With r²SCAN, we obtain for SrGa2As2 [P63/mmc, hexagonal] (elements: Ga and Sr) a lowest Ga–Sr antisite pair formation energy of 2.62 eV.